Calculated properties

crystal	symmetry	case	method	remark	solution energy (Nb-rich, In from bulk In) [eV]	solution energy (N-rich, In from bulk In) [eV]
trigonal Nb₂N (niobium subnitride)	P3̄1m	In-on-N substitution, most stable of the symmetry-inequivalent sites, chemical-potential limits from the pure elements or the onset of spontaneous vacancies, other compounds neglected	r2SCAN meta-GGA	not checked against measurements	6.17	9.32